DFT results

Q: What does r2SCAN+DMFT at 600 K with a fixed double counting give for Co2MnTaSb2 (I-42d, no. 122) (double counting: fixed, kelvin: 600)?
A: The magnetic ions' share of the states at the poorer edge of the gap by DMFT, taken as 0 if there is no gap or a wide band sets it is 0.00 %.

Task: estimate the r2SCAN+DMFT at 600 K with a fixed double counting result for Fe5GaB2 (I4/mcm) (double counting: fixed, kelvin: 600).
Answer: magnetic ions' share of the states at the poorer edge of the gap by DMFT, taken as 0 if there is no gap or a wide band sets it 0.00 %

Q: What does r2SCAN+DMFT at 600 K with a fixed double counting give for Mn3AlB4 (Pmmm) (double counting: fixed, kelvin: 600)?
A: The magnetic ions' share of the states at the poorer edge of the gap by DMFT, taken as 0 if there is no gap or a wide band sets it is 0.00 %.

Task: estimate the r2SCAN+DMFT at 600 K with a fixed double counting result for Co11Ga (P-3m1) (double counting: fixed, kelvin: 600).
Answer: magnetic ions' share of the states at the poorer edge of the gap by DMFT, taken as 0 if there is no gap or a wide band sets it 0.00 %

Task: estimate the r2SCAN+DMFT at 600 K result for Cu4BiAg2O8 (I4/mmm, no. 139) (double counting: following, kelvin: 600).
Answer: magnetic ions' share of the states at the poorer edge of the gap by DMFT, taken as 0 if there is no gap or a wide band sets it 0.00 %

Q: What does PBEsol+DMFT at 600 K give for Fe2SiO4 (Pnma) (double counting: following, kelvin: 600)?
A: The magnetic ions' share of the states at the poorer edge of the gap by DMFT, taken as 0 if there is no gap or a wide band sets it is 0.00 %.

Q: What does r2SCAN+DMFT at 600 K with a fixed double counting give for L10 NiPd (P4/mmm) (double counting: fixed, kelvin: 600)?
A: The magnetic ions' share of the states at the poorer edge of the gap by DMFT, taken as 0 if there is no gap or a wide band sets it is 0.00 %.

Task: estimate the r2SCAN+DMFT at 600 K with a fixed double counting result for Hf2FeCo5B2 (P4/mbm) (double counting: fixed, kelvin: 600).
Answer: magnetic ions' share of the states at the poorer edge of the gap by DMFT, taken as 0 if there is no gap or a wide band sets it 0.00 %

Task: estimate the r2SCAN+DMFT at 600 K with a fixed double counting result for antiperovskite ZnMn3N (Pm-3m, no. 221) (double counting: fixed, kelvin: 600).
Answer: magnetic ions' share of the states at the poorer edge of the gap by DMFT, taken as 0 if there is no gap or a wide band sets it 0.00 %

Q: What does r2SCAN+DMFT at 600 K give for Ir2Ru4Pt3Cu3O24 (Immm, no. 71) (double counting: following, kelvin: 600)?
A: The magnetic ions' share of the states at the poorer edge of the gap by DMFT, taken as 0 if there is no gap or a wide band sets it is 0.00 %.

Q: What does r2SCAN+DMFT at 600 K give for Sr2LaV2O7 (I4/mmm) (double counting: following, kelvin: 600)?
A: The magnetic ions' share of the states at the poorer edge of the gap by DMFT, taken as 0 if there is no gap or a wide band sets it is 0.00 %.

Task: estimate the r2SCAN+DMFT at 600 K with a fixed double counting result for PtNi2Co3 (C2, no. 5) (double counting: fixed, kelvin: 600).
Answer: magnetic ions' share of the states at the poorer edge of the gap by DMFT, taken as 0 if there is no gap or a wide band sets it 0.00 %

Q: What does r2SCAN+DMFT at 600 K with a fixed double counting give for Mn3Fe3Si2P (P-62m) (double counting: fixed, kelvin: 600)?
A: The magnetic ions' share of the states at the poorer edge of the gap by DMFT, taken as 0 if there is no gap or a wide band sets it is 0.00 %.

Task: estimate the PBEsol+DMFT at 600 K with a fixed double counting result for Fe5GeB2 (I4/mcm, no. 140) (double counting: fixed, kelvin: 600).
Answer: magnetic ions' share of the states at the poorer edge of the gap by DMFT, taken as 0 if there is no gap or a wide band sets it 0.00 %

Task: estimate the r2SCAN+DMFT at 600 K with a fixed double counting result for ScMnN (P4/nmm, no. 129) (double counting: fixed, kelvin: 600).
Answer: magnetic ions' share of the states at the poorer edge of the gap by DMFT, taken as 0 if there is no gap or a wide band sets it 0.00 %

Q: What does r2SCAN+DMFT at 600 K with a fixed double counting give for RhNi4 (I4/m, no. 87) (double counting: fixed, kelvin: 600)?
A: The magnetic ions' share of the states at the poorer edge of the gap by DMFT, taken as 0 if there is no gap or a wide band sets it is 0.00 %.